{"formula": "4H-SiC", "sg": "P63mc", "case": "P on C's site next to interstitial H, on the quasi-cubic site of C, net spin 0 μB at charge +2 and 1 μB at charge +1, in a metastable form at charge +1", "xc": "DD-r2SCAN", "remark": "one charge is never the lowest (negative U); it has rearranged away from the named sites; the pair isn't bound at some charges; from an extrapolated curve; such values missed their lab check", "Franck–Condon relaxation energy in charge state +1 after a vertical transition from charge state +2 [eV]": 0.46, "Huang–Rhys factor on the q = +1 potential energy surface, starting from the q = +2 structure": 7.6}
{"formula": "α-Al2O3", "case": "Li-on-Al substitution, net magnetization 2 μB (q = +2), 1 μB (q = +1)", "xc": "HISS", "remark": "from an extrapolated curve; such values missed their lab check", "Franck–Condon relaxation energy in charge state +2 after a vertical transition from charge state +1 [eV]": 1.53, "Huang–Rhys factor on the q = +2 potential energy surface, starting from the q = +1 structure": 22}